[transition-state theory on HSE06-D3(BJ)//r2SCAN+rVV10 with a ωB97M-V cluster correction] H-terminated Si(110) (one H per surface Si atom), etch step (*Si)(*SiH)2Si(OCH3) + H2O(g) → (*Si)(*SiH)Si(OCH3)(OH) + *SiH2 (H2O breaking the Si-Si chain bond), 1.25 nm² supercell (remark: r2SCAN+rVV10 missed its lab check on barriers): log10(r/s⁻¹) for barrier crossing per vacant site from the gas at 1 Torr and 25 °C = -32.4, log10(r/s⁻¹) for barrier crossing per vacant site from the gas at 1 Torr and 250 °C = -17.6, log10(r/s⁻¹) for barrier crossing per vacant site from the gas at 1 Torr and 600 °C = -9.5, log base 10 of the per-second reaction rate constant of the adsorbed species at 25 °C = -25.4
[transition-state theory on HSE06-D3(BJ)//r2SCAN+rVV10] (101)-oriented alpha-cristobalite SiO2 with a silanol number of 4.9 OH/nm2 (all single silanols), reaction O-Zr(NMe2)2(OH)* + H2O → O-Zr(NMe2)(OH)2* + HNMe2 (co-reactant's ligand exchange; following O-H* + Zr(NMe2)4 → O-Zr(NMe2)3* + HNMe2 and then O-Zr(NMe2)3* + H2O → O-Zr(NMe2)2(OH)* + HNMe2; the grafted Zr is bonded to one O and one OH of the surface), 1.63 nm² surface cell (remark: r2SCAN+rVV10 missed its lab check on barriers; a barrierless path may exist; a lower path may exist): log10(r/s⁻¹) per free site from the gas at 1 Torr and 300 °C = 4.8, log10(r/s⁻¹) per free site from the gas at 1 Torr and 400 °C = 4.4, base-10 log of the elementary-step rate constant, in s⁻¹, from the adsorbed initial state at 100 °C = 8.6, base-10 log of the elementary-step rate constant, in s⁻¹, from the adsorbed initial state at 200 °C = 9.5, base-10 log of the elementary-step rate constant, in s⁻¹, from the adsorbed initial state at 300 °C = 10.1, base-10 log of the elementary-step rate constant, in s⁻¹, from the adsorbed initial state at 400 °C = 10.5
[transition-state theory on r2SCAN+rVV10] bare α-Al2O3(1-102) slab, etch step CHF3(g) → CHF2 (on 1 Al and 1 O) + F (on 1 Al) (CHF3 breaking its C-F bond), 1.22 nm² supercell (remark: not checked against measurements): log10(r/s⁻¹) for barrier crossing per vacant site from the gas at 1 Torr and 250 °C = -4.7, log10(r/s⁻¹) for barrier crossing per vacant site from the gas at 1 Torr and 600 °C = -2.2, log base 10 of the per-second reaction rate constant of the adsorbed species at 25 °C = -10.5, log base 10 of the per-second reaction rate constant of the adsorbed species at 250 °C = -0.6, log base 10 of the per-second reaction rate constant of the adsorbed species at 600 °C = 4.8
[transition-state theory on rev-vdW-DF2//r2SCAN+rVV10] adsorbate-free Ge(001)-(2×1), reaction AsCl3(g) → AsCl2* + Cl* (dissociative adsorption; the two halves go to the two atoms of one dimer) at whichever two nearby dimer atoms give the lowest path (bare Ge and bare Ge), surface cell area 2.56 nm² (remark: r2SCAN+rVV10 missed its lab check on barriers): log10(rate/s⁻¹) per free site from the gas at 1 Torr, 300 °C = 4.5, log10(rate/s⁻¹) per free site from the gas at 1 Torr, 400 °C = 4.0, log10(rate/s⁻¹) per free site from the gas at 1 Torr, 500 °C = 3.6, log10[k(300 °C)/s⁻¹], starting from the adsorbed state = 11.8, log10[k(400 °C)/s⁻¹], starting from the adsorbed state = 11.9, log10[k(500 °C)/s⁻¹], starting from the adsorbed state = 11.9
[transition-state theory on RPBE//r2SCAN+rVV10] amorphous Si3N4 with F and NH surface densities of 4.3 and 4.3 nm⁻², respectively, etch step (*N)SiF3 + CHF3(g) → *N(CHF2) + SiF4(g) (CHF3 breaking the last Si-N back bond; once the site has reacted with 2 HF), reacting Si initially has nearest neighbors F at 1.57, 1.58 and 1.58 Å and N at 1.67 Å and loses its bond to the one at 1.67 Å, 1.16 nm² cell (remark: r2SCAN+rVV10 missed its lab check on barriers; its edge-sharing tetrahedra may be unusually reactive; one patch of a glass that a learned potential made; one site of one small amorphous model; the surface is metastable, as it has a lower form): log10(r/s⁻¹) for barrier crossing per vacant site from the gas at 1 Torr and 25 °C = -52.0, log10(r/s⁻¹) for barrier crossing per vacant site from the gas at 1 Torr and 250 °C = -29.4, log10(r/s⁻¹) for barrier crossing per vacant site from the gas at 1 Torr and 600 °C = -17.2
[transition-state theory on r2SCAN+rVV10] H-terminated diamond(111), one H per top-layer C atom, etch step (*C)3CH + HF(g) → (*C)3CF + H2(g) (HF replacing H), 0.88 nm² supercell (remark: this method missed its lab check on barriers): log10(r/s⁻¹) for barrier crossing per vacant site from the gas at 1 Torr and 25 °C = -49.4, log10(r/s⁻¹) for barrier crossing per vacant site from the gas at 1 Torr and 250 °C = -26.5, log10(r/s⁻¹) for barrier crossing per vacant site from the gas at 1 Torr and 600 °C = -14.0, log base 10 of the per-second reaction rate constant of the adsorbed species at 25 °C = -43.4
[transition-state theory on rev-vdW-DF2//r2SCAN+rVV10] fluorinated m-ZrO2(-111), F areal density 18.0 × 10¹⁴ cm⁻², ligand transfer F* + SiHCl(CH3)2 → H* + SiFCl(CH3)2, which hands H to a top Zr atom (originally bonded to 5 F and 3 O), surface unit cell of 1.33 nm² (remark: r2SCAN+rVV10 missed its lab check on barriers; the products lie above the transition state; the starting site has a lower form; the surface is metastable, as it has a lower form): log10(rate/s⁻¹) per free site, from the gas at 1 Torr and 150 °C = -8.1, log10(rate/s⁻¹) per free site, from the gas at 1 Torr and 250 °C = -6.7, log10(rate/s⁻¹) per free site, from the gas at 1 Torr and 350 °C = -5.7, log10 of the kinetic constant in s⁻¹ for the adsorbed molecule passing over the barrier at 150 °C = -1.2, log10 of the kinetic constant in s⁻¹ for the adsorbed molecule passing over the barrier at 250 °C = 1.2, log10 of the kinetic constant in s⁻¹ for the adsorbed molecule passing over the barrier at 350 °C = 2.9
[transition-state theory on HSE06-D3(BJ)//r2SCAN+rVV10] hydroxylated rutile SnO2(110), with 4.7 terminal OH and 4.7 bridging OH per nm², reaction O-H* + SnBr4 → O-SnBr3* + HBr (first ligand exchange), 1.29 nm² cell (remark: r2SCAN+rVV10 missed its lab check on barriers; a lower path may exist; sensitive to the slab's thickness): log10(rate/s⁻¹) per free site from the gas at 1 Torr, 100 °C = -4.3, log10(rate/s⁻¹) per free site from the gas at 1 Torr, 200 °C = -3.4, log10(rate/s⁻¹) per free site from the gas at 1 Torr, 300 °C = -2.7, log10(rate/s⁻¹) per free site from the gas at 1 Torr, 400 °C = -2.3, log10[k(100 °C)/s⁻¹], starting from the adsorbed state = -2.2, log10[k(200 °C)/s⁻¹], starting from the adsorbed state = 1.0